compound & space group & case & functional & remark & result \\
\hline
slab model of the tetragonal ZrO$_{2}$ (001) surface (P42/nmc, free-standing, 6 cation layers) & - & indexed with a = 3.6 Å, b = 3.6 Å, c = 5.2 Å, clean slab biaxially strained by -1.5% & r²SCAN+rVV10 & not checked against measurements & specific surface energy (mean of both faces, relative to the equally strained crystal) 1.63 J/m2; energy relative to the unstrained bulk monoclinic (P21/c) phase 514.0 meV per cation; ΔE$_{bulk}$ of the parent crystal at the same strain vs. the strain-free m-phase (P21/c) 89.3 meV per cation; abs. face-to-face vacuum-level offset 0.00 eV \\
amorphous InGaZnO$_{4}$ generated with a cooling rate of 3 K/ps & - & O atom (bonded to 1 In, 1 Ga and 2 Zn; 3.81 Å from the defect) at interstitial H (charge -1; as H on metal; nearest metals Zn at 1.8 Å, In at 2.0 Å, In at 2.4 Å, Ga at 2.7 Å and Ga at 2.7 Å) & HSE06 on r²SCAN geometries & such values missed their lab check; a learned potential made the glass; usually not the lowest form at this charge & NQCC C_Q for ¹⁷O -2.89 MHz \\
the reaction WH(Cp)* → W(Cp)* + H* on W(110) & - & - & harmonic transition-state theory on RPBE//rev-vdW-DF2 & - & log10 of the forward rate constant in s⁻¹ at 200 °C 9.2; log10 of the forward rate constant in s⁻¹ at 300 °C 9.9; log10 of the forward rate constant in s⁻¹ at 400 °C 10.5; log10 of the backward rate constant in site⁻¹ s⁻¹ at 300 °C and unit coverages 10.0 \\
a-Al$_{2}$O$_{3}$ slab with 7.2 surface OH per nm² & - & tricarbonyl(trimethylenemethane)ruthenium adsorbed, 1.11 nm² supercell & transition-state theory on ωB97M-V//r²SCAN+rVV10 & not checked against measurements; one patch of a glass that a learned potential made; the slab has a lower form & k$_{B}$ T² d ln k$_{des}$/dT for molecular desorption at 250 °C 0.69 eV; log10[k$_{des}$,mol (s⁻¹)] at 150 °C 9.1; log10[k$_{des}$,mol (s⁻¹)] at 250 °C 10.7; log10[k$_{des}$,mol (s⁻¹)] at 350 °C 11.8; log10[k$_{des}$,mol (s⁻¹)] at 450 °C 12.5 \\
alpha-quartz silica & - & Si-site Cu (CuSi) & r²SCAN with HSE06 band edges & this method missed its lab check & lowest stable charge state -2 e \\
slab model of the tetragonal Hf$_{0.5}$Zr$_{0.5}$O$_{2}$ (001) surface (P42/nmc, free-standing, 4 cation layers) & - & indices in the a, b, c = 3.6, 3.6, 5.2 Å setting, Hf/Zr alternating plane by plane, adsorbate-free & one-shot HSE06 on r²SCAN+rVV10 orbitals and geometries & this method missed its lab check; it may have no barrier to the lower form; only metastable; the k-mesh can miss a band edge & bulk-referenced ionization potential (average of the two surfaces) 8.80 eV \\
ruthenium & #194 & atomic fluorine adsorbed on the (0001) surface, unreconstructed vicinal (01$\bar{1}$9) surface, close-packed B steps (triangular microfacet) alternating with A steps, mean terrace width 10.5 Å, F adsorbed in an hcp hollow site at the terrace center, bound to 3 terrace Ru atoms, one F per 8.1 Å of step length & PBEsol & - & height relative to the unrelaxed terrace 1.58 angstrom; nearest F–Ru separation 2.20 angstrom \\
AlN(0001) with 75% NH$_{2}$ and 25% NH$_{3}$ on the top-layer Al sites & - & Cl atom (bonded to Al; accepting an H bond from N) of intact adsorbed AlMe2Cl, adsorbed at an areal density of 1.00/nm² & r²SCAN ΔSCF on r²SCAN+rVV10 geometries & not checked against measurements; the slab has an unscreened polarization field & core-level Cl 2p3/2 binding-energy shift (relative to Cl bonded to Al in gaseous AlMe2Cl) -2.90 eV; initial-state part of the Cl 2p3/2 shift (relative to Cl bonded to Al in gaseous AlMe2Cl) -1.75 eV; final-state (screening) part of the Cl 2p3/2 shift (relative to Cl bonded to Al in gaseous AlMe2Cl) -1.15 eV \\
process that consumes MoCl$_{4}$(g) and 2 H$_{2}$(g) and evolves 4 HCl(g) per atom of solid molybdenum deposited & - & - & RPBE//rev-vdW-DF2 & this method missed its lab check, putting depositions too far uphill & reaction energy from total electronic energies 0.69 eV; Δ$_{r}$G at 200 °C, p$_{i}$ = 1 bar for every gas 0.12 eV; Δ$_{r}$G at 300 °C, p$_{i}$ = 1 bar for every gas 0.00 eV; Δ$_{r}$G at 400 °C, p$_{i}$ = 1 bar for every gas -0.13 eV \\
Ti5Si3 & P63/mcm & dissolved Li, rich limits set by the pure elements or spontaneous vacancies, ignoring other compounds & optB86b-vdW on r²SCAN geometries & the same calculation in r2SCAN missed its lab check & equilibrium activation energy for diffusion by the Ti vacancy mechanism, relative to its most stable site (Ti-rich limit) 5.20 eV; Q (V_Ti mechanism, equilibrium, Si-rich, from the most stable site) 3.93 eV \\
3R-Ta2CS2 & R-3m & r2SCAN structure & r²SCAN+SOC & without dispersion, so weakly bound layers or chains may lie too far apart & ballistic conductance per unit area across the (0001) plane 0.0899 ×10¹⁵ S/m²; ballistic conductance per unit area across the (10$\bar{1}$0) plane 0.469 ×10¹⁵ S/m²; ballistic conductance per unit area across the (11$\bar{2}$0) plane 0.473 ×10¹⁵ S/m²; ballistic conductance per unit area across the (10$\bar{1}$1) plane 0.468 ×10¹⁵ S/m² \\
[Al(C$_{4}$H$_{3}$O$_{6}$)(H$_{2}$O)$_{3}$] in water & - & octahedral, singlet, ligand bound by 1 alcohol O and 2 carboxyl O, protonated at alcohol O; ligand, in any protonation state: L-tartrate & B3LYP-D4/C-PCM with 12 explicit outer waters & - & mean bond length from Al to the ligand's alcohol O 1.844 Å; mean Al–O_carboxyl distance 1.929 angstrom; mean bond length ⟨Al–O$_{w}$⟩ 1.908 angstrom; number of solute–outer water hydrogen bonds with the solute as donor 6; number of HOH···solute hydrogen bonds from the outer waters 3 \\